Simulation summary

orthorhombic AgTaO7Se2 (100) in Cmcm, #63, Se termination above O by r2SCAN+rVV10 -> cleavage energy 39.3 meV/Å², tensile surface stress averaged over directions 0.2 N/m
α-hafnium nitride bromide (001), Br termination above Hf by r2SCAN+rVV10 -> cleavage energy 15.2 meV/Å², tensile surface stress averaged over directions 0.0 N/m
h-BN in P63/mmc, (0001) surface, ending in BN over BN by r2SCAN+rVV10 -> cleavage energy 25.5 meV/Å², tensile surface stress averaged over directions 0.1 N/m
C9H4FeN2O4 in P21/c, (10-2) surface, ending in OH over H by r2SCAN+rVV10 -> cleavage energy 28.8 meV/Å², tensile surface stress averaged over directions 0.1 N/m